Calculated properties

Q: What does r2SCAN meta-GGA give for La5GaSn2 (space group I4/mcm)?
A: The site moments (Ga) is -0.05 μB and the site moments (Sn) is -0.05 μB.